DFT results

r2SCAN predicts that Sr$_8$La$_4$Cu$_3$O$_6$N$_6$ [Immm] has an enthalpy of formation of -1.86 eV per atom. r2SCAN predicts that Ca$_3$Ag$_2$Al$_7$ [R$\bar{3}$m] has a theoretical bandgap energy of 0.00 eV. r2SCAN gives the (111) surface of TaB [Cmcm] (remark: on (111), nearest to B and Ta) an activation barrier E$_a$ for NH$_3$(ads) dissociation calculated with the r2SCAN functional of 1.03 eV, a r2SCAN transition-state energy for NH$_3$ dissociation of -0.35 eV and a r2SCAN energy of NH$_3$ fragments coadsorbed on neighboring sites of -1.50 eV. r²SCAN+rVV10 gives CuGe$_6$Te$_7$ [P$\bar{1}$] a cell volume per atom of 28.5 Å3/atom. r2SCAN predicts that the (0001) surface plane of Ba$_8$Nb$_7$O$_{24}$ [P3m1] has a surface formation energy of 0.51 J/m^2. r²SCAN+rVV10 gives CsRbIn$_2$Sb$_2$Te$_2$ [P$\bar{1}$] an enthalpy of formation of -0.66 eV per atom. the study of doping limits (r²SCAN+rVV10, against HSE06's band edges) gives BeGaPSe [R3m] an E$_F$ − E$_V$ at the p-type doping limit of -0.04 eV, an n-type doping limit below the conduction band minimum of 0.52 eV and a min(n-type doping limit below CBM, p-type doping limit above VBM) of -0.04 eV. r²SCAN+D4 gives a neutral Se vacancy in Pt2GaGeSe8 [C2/m] (Se-rich) a formation energy E$_f$ of 0.79 eV. PBEsol predicts that Ta$_6$CN$_2$ [P$\bar{3}$1m] has a bulk modulus B$_0$ of 298 GPa. HSE06 predicts that Ga2SbP [Pna21] has a theoretical bandgap energy of 1.42 eV. r2SCAN predicts that CaCoZr$_2$O$_6$ [R$\bar{3}$] has a modulus of rigidity (G) of 48 GPa and a Young's modulus E of 131 GPa. derived from HSE06, and from the study of self-trapping (r²SCAN+rVV10, with the carrier's self-interaction removed), with any spin-orbit correction predicts that S$_6$O$_{17}$ [P1] has a theoretical band gap (including any spin-orbit correction) minus the self-trapped hole level depth of 1.95 eV. r²SCAN+rVV10 gives Cs$_3$Ca$_2$Br$_2$Cl$_5$ [I4/mmm] a cell volume per atom of 34.1 Å3/atom. r2SCAN gives the (001) surface plane of Mg$_2$ZnO$_3$ [Cmcm] a surface formation energy of 1.00 J/m^2. r2SCAN gives Cs3Cu3P2 [R-3m] a ρ of 4.68 g/cc, an energy relative to the most stable decomposition products of -37 meV per atom and a cohesive energy of 2.95 eV per atom. HSE06 predicts that Sr$_5$O(PO$_4$)$_3$ [P6$_3$/m] has a theoretical minimum vertical gap between the valence and conduction bands of 3.36 eV. r²SCAN+rVV10 gives the (0001) surface plane of TlNdS$_2$ [R$\bar{3}$m] (remark: 4f levels left out) an IP of 4.61 eV. r2SCAN predicts that Cs2MgBr4 [I4/mmm] has a bulk modulus B$_0$ of 17 GPa. PBEsol predicts that Sc$_5$Ir$_4$Sn [P4/m] has an enthalpy of formation of -0.89 eV per atom. r²SCAN+rVV10 predicts that BiAsO3 [P21/c] has an enthalpy of formation of -1.40 eV per atom. r2SCAN predicts that BaCaSn2 [P21/m] has a cell volume per atom of 35.0 Å3/atom. r2SCAN gives ScZrFe4 [F-43m] a theoretical bandgap energy of 0.00 eV. r2SCAN gives Pt$_5$Te$_4$ [I4/m] a cell volume per atom of 23.0 Å3/atom. the study of doping limits (r²SCAN, against HSE06's band edges) predicts that Ba$_2$ZrTiO$_6$ [R$\bar{3}$m] has an E$_F$ − E$_V$ at the p-type doping limit of 1.19 eV and an n-type doping limit below the conduction band minimum of -0.90 eV.